DFT results

formula	symmetry	system	theory	remark	result
Cu3PSe4	P-43m	I substituting for Se, 1 in 16	HSE06	-	DOS within ~0.4 eV of EF 0.231 states/eV per atom
GeSi2Sn3(0 1 0)	Cm	8.5 Å film, hydrogen-capped	LDA	-	conduction band minimum below the vacuum level 3.47 eV
Ti6ZnGa	Pm-3	Al substituting for Ga, 1 in 4	r²SCAN	-	lattice parameter along the a axis 5.049 angstrom; ⟨dNN⟩ (dopant site, 12-fold coordination) 2.835 angstrom; change in average atomic volume 0.398 %
CCaFO3Rb(11-20)	P-6m2	5.1 Å film	r²SCAN	-	ionization potential (IP) 5.78 eV
BaAl4Se7	Pc	neutral Se interstitial, 24-atom cell, from the pure elements	GGA-PBEsol	-	E_form 1.28 eV
La2Ni4P3	I-4m2	-	r²SCAN	-	lattice parameter along the a axis 3.981 angstrom; lattice parameter c 18.54 angstrom; crystal density 6.843 g cm⁻³; mean nearest-neighbor separation 2.454 angstrom; shortest interatomic contact 2.232 angstrom
MgTe2	Pnnm	Sb substituting for Te, 1 in 32	MS-B86bl	doubtful: it includes the strain energy of another functional's geometry	substitutional energy 1.35 eV
F6LiRbRh(11-20)	P312	10.5 Å film	r²SCAN	-	ionization potential (IP) 6.98 eV